compound  case  method  remark  result
MoCl4* dissociation to MoCl3* + Cl* on C2H5/Mo(110) with 3.6 C2H5 species/nm²  slab cell with a surface area of 1.12 nm²  harmonic transition-state theory on rev-vdW-DF2  this method missed its lab check on clean surfaces' barriers; it may split as it lands; may be too fast, as any rise to the separated fragments isn't counted; further bonds break past the saddle  log10 of the forward rate constant in s⁻¹ (200 °C) 11.1; log10 of the forward rate constant in s⁻¹ (300 °C) 11.5; log10 of the forward rate constant in s⁻¹ (400 °C) 11.7
reaction Ir(EtCp)(CO)2* + H* → Ir(CO)2* + EtCpH* on Ir(111)  EtCpH: 1-ethylcyclopentadiene  harmonic transition-state theory on r²SCAN+rVV10//rev-vdW-DF2  the same calculation in rev-vdW-DF2 missed its lab check on barriers; an adsorbate's ring lies on the surface, and has nearly left its metal; the saddle is only one stage's, and another may be higher; DFT didn't follow the whole path  log10 of the forward rate constant in s⁻¹ (200 °C, per site at unit coverages) -4.4; log10 of the forward rate constant in s⁻¹ (300 °C, per site at unit coverages) -1.5; log10 of the forward rate constant in s⁻¹ (400 °C, per site at unit coverages) 0.5
CHCCCHCO(ads) → CHCCCH(ads) + CO(ads) on Rh(100)  -  harmonic transition-state theory on rev-vdW-DF2  this method missed its lab check on barriers  log10 of the forward rate constant in s⁻¹ (200 °C) 7.9; log10 of the forward rate constant in s⁻¹ (300 °C) 9.0; log10 of the forward rate constant in s⁻¹ (400 °C) 9.7; log10 of the backward rate constant in s⁻¹ (300 °C, per site at unit coverages) 0.2